Q: What does DFT (r2SCAN) give for Ga1 Hf2 N1 Zr1 (Cmcm)?
A: The shear modulus is 104 GPa and the Young's modulus is 258 GPa.